Calculated properties

one Kr atom on free-standing pristine hexagonal bilayer SiO2, at the transition state for passing through by HSE06-D3(BJ) on r2SCAN+rVV10 geometries -> calculated band gap at Γ for a periodic sheet of 84 atoms 7.39 eV
single CO molecule on a free-standing h-BN monolayer with a pore formed by removing one six-membered ring and passivating each of the 6 edge atoms with one H, in its physisorption well on the way in by HSE06-D3(BJ) on r2SCAN+rVV10 geometries -> calculated band gap at Γ for a periodic sheet of 72 atoms 5.16 eV
one N2 molecule on free-standing monolayer 1H-MoS2 with one S vacancy in the upper face, in its physisorption well on the upper side by HSE06-D3(BJ) on r2SCAN+rVV10 geometries -> calculated band gap at Γ for a periodic sheet of 80 atoms 1.72 eV
single bromine atom on an unsupported h-BN monolayer missing one boron atom, saddle-point configuration for penetration by HSE06-D3(BJ) on r2SCAN+rVV10 geometries -> calculated band gap at Γ for a periodic sheet of 71 atoms 2.58 eV
single N2 molecule on a pristine freestanding hexagonal SiO2 bilayer, in its well within the opening by HSE06-D3(BJ) on r2SCAN+rVV10 geometries -> calculated band gap at Γ for a periodic sheet of 84 atoms 6.78 eV
pristine free-standing hexagonal SiO2 bilayer with one Xe atom on it, in its well within the opening by HSE06-D3(BJ) on r2SCAN+rVV10 geometries -> calculated band gap at Γ for a periodic sheet of 84 atoms 7.44 eV
one Ar atom on free-standing monolayer h-BN with a six-atom hole (one ring) whose 6 rim atoms each carry one H, in its physisorption well by r2SCAN+rVV10 -> calculated band gap at Γ for a periodic sheet of 72 atoms 4.97 eV
one He atom on free-standing monolayer 1H-MoS2 with one Mo vacancy, in its physisorption well by HSE06-D3(BJ) on r2SCAN+rVV10 geometries -> calculated band gap at Γ for a periodic sheet of 80 atoms 0.90 eV
one P atom on free-standing monolayer h-BN with a single B vacancy, where it lands by r2SCAN+rVV10 -> calculated band gap at Γ for a periodic sheet of 71 atoms 4.36 eV